Computed values

Compound & Symmetry & Case & Functional & Result \\
\hline
Ca2Ga2O5 & Fmmm, orthorhombic & - & DFT-PBEsol & mean electronic dielectric constant ε∞ 3.944; static refractive index n(0) averaged over directions 1.986 \\
TiPtAl5 & P4/mmm & - & DFT-PBEsol & V/N 16.2 A^3/atom \\
Cu2HgSiSSe3 & Cm & - & mBJ & calculated minimum direct band gap 0.624 eV \\
Pb2CdSnTe4 & R-3m, rhombohedral & - & DFT-PBEsol & lowest optical phonon frequency at Γ (imaginary shown as negative) 40.68 cm⁻¹ \\
Ti4MoWAl6 & C2/m, monoclinic & ε_[010] = +1.6%, uniaxial & DFT-HSE06 & V/N 15.7 A^3/atom \\
In4As3Bi & P-43m, cubic & - & DFT-r2SCAN & lattice parameter a 6.272 Å; crystallographic density Dx 6.010 g cm⁻³; average nearest-neighbor distance ⟨dNN⟩ 2.698 Å \\
NaGeSb & R3m & - & DFT-r2SCAN & V/N 27.8 A^3/atom \\
Cd5Al3 & P4/mmm, tetragonal & in the Ag5Al3 lattice & MS-B86bl & N(E) within ~0.2 eV of EF 0.374 states/eV per atom \\